We ran DFT (PBEsol) on C2Ge7Si3 [No. 156] and found that its ΔH_f is 0.42 eV atom⁻¹.
When tungsten diphosphide (WP2) [No. 71] is calculated with vdW-DF, the electronic density of states near the Fermi level (within about 0.2 eV) is 0.519 states/eV per atom.
When CuNa2SiS2Se2 [No. 42] is calculated with r2SCAN meta-GGA, the electronic density of states near the Fermi level (within about 0.2 eV) is 0.686 states/eV per atom.
When Na2RbSbO4 [No. 121] (+1% (001) biaxial strain) is calculated with MACE-MPA-0+D3(BJ) (machine-learned potential), the strain energy per atom is 0.873 meV atom⁻¹ and the average in-plane stress (σ_xx + σ_yy)/2 (tensile > 0) is 0.817 GPa.